DFT results

We ran PBE on orthorhombic Cu3BrI2 (Imm2) and found that its enthalpy of formation is -0.3 eV/atom.
When wurtzite MgTe (11-20) (4.6 Å thick layer) is calculated with LDA, the calculated band-gap energy is 3.1 eV. When bulk MgTe (β, wurtzite, P63mc) is measured, the band gap is 3.49 eV (direct).
We ran PBE+D3(BJ) on BiSbS3 (C2/m) and found that its average layer-to-layer distance is 9.106 Å.
We ran MACE-MPA-0 (machine-learned potential) on cubic ordered AlSb0.25As0.75 (P-43m) and found that its enthalpy of formation is -0.4 eV/atom.